Computed values

Li3LaAs2 [P-3m1]; HSE06+D3; calculated smallest direct gap: 1.21 eV; calculated band gap with SOC: 0.62 eV; density: 4.83 g/cm3; energy above the convex hull of competing phases: -41 meV per atom